- Ni7Al (space group I4/mmm): PBEsol+SOC magnetic moment 0.32 μB/atom
- CaV3O8 (space group C2/m): LDA+U magnetic moment 0.08 μB/atom
- Ba3FeSn2O9 (space group P-3m1): r2SCAN magnetic moment 0.27 μB/atom
- Sc3CoZn2 (space group P4/mmm), (1 1 0) facet, 4.5 Å film: PBEsol magnetic moment 0.00 μB/atom
- Fe4Ni5, (100) film, about 11 Å thick ({110} on the underlying cubic axes): HISS magnetic moment 1.85 μB/atom
- GdCu2In, (110) film, about 9 Å thick: PBEsol+SOC magnetic moment 1.79 μB/atom
- PdNi5 (space group P-62m), (10-10) surface, 7.5 Å film: HSE12s magnetic moment 0.86 μB/atom
- EuPdGe3 (space group I4mm), (1 0 0) facet, 6.6 Å film: PBEsol magnetic moment 1.39 μB/atom
- FeGeO3 clinopyroxene, (0 0 1) facet, 10.0 Å film: HSE06 magnetic moment 0.80 μB/atom
- Cu2Co2Cl6IBr (space group P1): LDA magnetic moment 0.66 μB/atom
- CuFeCoSn2 (space group Pmma): PBEsol magnetic moment 0.25 μB/atom
- MnBiO4 (space group Cmmm), (0 1 0) facet, 13.5 Å film: r²SCAN+rVV10 magnetic moment 0.50 μB/atom
- NdPdGe2 (space group Cmcm): MS0 magnetic moment 0.80 μB/atom
- MnFe3Co, (010) film, about 8 Å thick (on the ordered crystal's own axes), with Ni for the outermost Mn: HISS magnetic moment 2.62 μB/atom
- Fe3As (space group P6_3/mmc), (0001) facet, 8.4 Å film: BEEF-vdW magnetic moment 1.89 μB/atom
- Co3Al4 (space group R-3m), (10-11) surface, 3.4 Å film: HSE06 magnetic moment 0.61 μB/atom
- Gd2Si2O7 (space group P2_1/c): PBEsol+SOC magnetic moment 1.26 μB/atom
- tolbachite (CuCl2) (space group C2/m), sheet, 3 layers: r²SCAN+D3(BJ) magnetic moment 0.33 μB/atom
- PuCu2Si2 (space group I4/mmm): WC (remark: not the ground state) magnetic moment 1.02 μB/atom
- double perovskite LiLa2ReO6, (0 1 0) facet, 5.7 Å film: r²SCAN+rVV10 magnetic moment 0.00 μB/atom
- InZnVF6 (space group P312), (11-20) surface, 5.3 Å film: PBEsol+U magnetic moment 0.22 μB/atom
- MoCo3Ni4 (space group I4/mmm), (100) surface, 5.2 Å film: r2SCAN magnetic moment 1.04 μB/atom
- LaFe2AlO6 (space group Imm2): PBEsol magnetic moment 0.59 μB/atom
- Ru2CoAl3 (space group P4/nmm), (1 0 0) facet, 4.1 Å film: PBEsol+SOC magnetic moment 0.28 μB/atom
- Co2FeSi (space group Pm-3m): MS2 magnetic moment 1.41 μB/atom [experimental value: Co2FeSi (full Heusler, Fm-3m): saturation moment per atom = 1.48 μB]
- IrNi5 (space group Amm2), (0 1 0) facet, 7.6 Å film: v2-sregTM magnetic moment 0.74 μB/atom
- Co4Pt (space group I4/m): r2SCAN magnetic moment 1.57 μB/atom
- Ba3FeTa2O9 (space group P-3m1): PBEsol+SOC magnetic moment 0.27 μB/atom
- Hf2CrSi2 (space group P4/mbm), (1 0 0) facet, 16.0 Å film: HSE06 magnetic moment 0.49 μB/atom
- CuMnGaSe3 (space group P1): N12 magnetic moment 0.83 μB/atom
- Li14MnCuO9 (space group P3): N12 magnetic moment 0.19 μB/atom
- MnS2O6F2 (space group P-3), sheet, 3 layers: HSE06+D3(BJ) magnetic moment 0.45 μB/atom